Computed values

Within an optimally tuned hybrid (PBE-based, with a spin-orbit correction), MgHgSe2 (space group I-42d) is found to have a theoretical lowest direct band gap minus fundamental band gap from the optimally tuned hybrid of 0.00 eV. Within an optimally tuned hybrid (PBE-based, with a spin-orbit correction), beta-magnesium molybdate (space group C2/m) is found to have a theoretical lowest direct band gap minus fundamental band gap from the optimally tuned hybrid of 0.04 eV. Within an optimally tuned hybrid (PBE-based, with a spin-orbit correction), Na2HgSiTe4 (space group I-42m) is found to have a theoretical lowest direct band gap minus fundamental band gap from the optimally tuned hybrid of 0.08 eV. Sr3Hf2O7 (space group Ccce) was studied in an optimally tuned hybrid (PBE-based, with a spin-orbit correction), where its theoretical lowest direct band gap minus fundamental band gap from the optimally tuned hybrid equals 0.00 eV. Within an optimally tuned hybrid (PBE-based, with a spin-orbit correction), Na4WO5 (space group P-1) is found to have a theoretical lowest direct band gap minus fundamental band gap from the optimally tuned hybrid of 0.05 eV. Within an optimally tuned hybrid (PBE-based, with a spin-orbit correction), alumotantite (aluminum tantalate) is found to have a theoretical lowest direct band gap minus fundamental band gap from the optimally tuned hybrid of 0.03 eV.